Simulation summary

r2SCAN+rVV10 predicts that trigonal PuBrCl [P3m1] has a magnetisation of 0.82 T and a spin polarisation at Fermi level of 100 %.